Crystal, Symmetry, Method, Result
K2AuBi, Cmcm, r2SCAN+rVV10, mean Bader charge (K) 0.75 e; mean Bader charge (Au) -0.70 e; mean Bader charge (Bi) -0.80 e
SrCdBiH, P4/nmm, r²SCAN, electron effective mass 0.21 m_e
rubidium actinium palladium oxide (RbAcPd6O8), "Pm-3, no. 200", HSE, calculated band gap 0.4 eV
palladium silver telluride (Pd8AgTe2), "Cm, no. 8", r²SCAN, "electrons per atom (filled shells, Pd 4d) 9.4; band centre from the Fermi level (filled shells, Pd 4d) -2.64 eV; electrons per atom (filled shells, Ag 4d) 9.9; band centre from the Fermi level (filled shells, Ag 4d) -4.00 eV; electrons per atom (filled shells, Te 5s) 1.7; band centre from the Fermi level (filled shells, Te 5s) -12.86 eV"
2H-LiTaSe2, "P6_3/mmc, no. 194", r²SCAN, elastic constant (C11) 173 GPa; elastic constant (C12) 43.2 GPa; elastic constant (C13) 36.6 GPa; elastic constant (C33) 115 GPa; elastic constant (C44) 44.6 GPa
RhAl8 intermetallic, "I4/mmm, no. 139", r²SCAN, mean Bader charge (Rh) -3.03 e; mean Bader charge (Al) 0.38 e
Pu4Cl5F4, "I4/m, no. 87", HSE, calculated gap of one spin 6.60 eV
Y2CoRh intermetallic, "P4/mmm, no. 123", r²SCAN, site moments (Y) -0.17 μB; site moments (Co) 1.41 μB; site moments (Rh) -0.13 μB
thulium platinum silicide (TmPtSi), "Pnma, no. 62", r²SCAN, shear modulus 70.7 GPa; Young's modulus 183 GPa; Poisson ratio 0.30; density 12.1 g/cm³; hydrostatic bulk modulus 147 GPa; universal anisotropy index 0.29
Hf2FeCoIr2In2, P-4m2, r²SCAN, volume 16 Å³/atom
La6Au2In intermetallic, "Immm, no. 71", r²SCAN, plasma frequency 1.89 eV; rms Fermi velocity 1.87 ×10⁵ m/s; resistivity times mean free path 28.2 ×10⁻¹⁶ Ω m²; lowest plasma frequency 1.74 eV; highest plasma frequency 2.14 eV; resistivity times mean free path along best axis 22.8 ×10⁻¹⁶ Ω m²
lithium ruthenium oxide (Li4RuO5), "C2/c, no. 15", r²SCAN, volume 10 Å³/atom